Calculated properties

dimerized Ge(100) (2×1) fully covered by OH/H pairs, one per dimer, with the OH groups in line along one side of the row, I atom (in HISi; bonded to Si) of reacted SiH2I2 (split into H3IO2Si (with H2O2 from the slab, with no bond to the surface), H (on Ge) and I (on Ge)), coverage 0.78 per nm²
functional: PBEsol ΔSCF on r2SCAN+rVV10 geometries
remark: not checked against measurements; other products may be lower
I 3d5/2 core-level shift (CLS) from the line of I bound to Si in gas-phase SiH<sub>2</sub>I<sub>2</sub>: -1.82 eV

clean Si-Co-Si trilayer-terminated CoSi<sub>2</sub>(111), I atom (bonded to Ti) of intact adsorbed TiI4, coverage 0.91 per nm²
functional: RPBE ΔSCF on r2SCAN+rVV10 geometries
remark: not checked against measurements; partly dissociated, with a bond stretched by over 18%; at best metastable, as a reacted form is lower
core-level I 3d5/2 binding-energy shift (relative to I bonded to Ti in gaseous titanium tetraiodide, after adding the adsorbate-free surface's work function): -1.88 eV

distorted cubic TaN(100) without adsorbates, I atom (bonded to Hf, and to Ta of the surface; one of 4 alike) of intact adsorbed HfI4, coverage 0.65 per nm²
functional: RPBE ΔSCF on r2SCAN+rVV10 geometries
remark: not checked against measurements; the thin slab distorts; the surface is metastable, as it has a lower form; the slab is probably too thin, so it may be 0.4 eV off
I 3d5/2 binding energy shift relative to I bonded to Hf in gas-phase HfI<sub>4</sub> (work function of the adsorbate-free surface added): -2.59 eV

hydroxylated anatase TiO<sub>2</sub>(001) surface (4.7 terminal OH/nm²), I atom (bonded to Hf, and to Ti of the surface; one of 3 alike) of intact adsorbed HfI4, coverage 0.78 per nm²
functional: r2SCAN ΔSCF on r2SCAN+rVV10 geometries
remark: not checked against measurements; the real surface's full reconstruction is left out
I 3d5/2 core-level shift (CLS) from the line of I bound to Hf in gas-phase HfI<sub>4</sub>: -1.57 eV
I 3d5/2 BE shift, initial-state part (reference: I bonded to Hf in gas-phase HfI<sub>4</sub>): -0.29 eV
final-state contribution to the I 3d5/2 core-level shift relative to I bonded to Hf in gas-phase HfI<sub>4</sub>: -1.28 eV

bare alpha-Al<sub>2</sub>O<sub>3</sub> (0001), I atom (bonded to Ti) of intact adsorbed TiI4, coverage 0.73 per nm²
functional: PBEsol ΔSCF on r2SCAN+rVV10 geometries
remark: not checked against measurements; partly dissociated, with a bond stretched by over 18%; at best metastable, as a reacted form is lower; less sure, as electrons probably drifted into a level that the hole pulls down
core-level I 3d5/2 binding-energy shift (relative to I bonded to Ti in gaseous titanium tetraiodide): -2.05 eV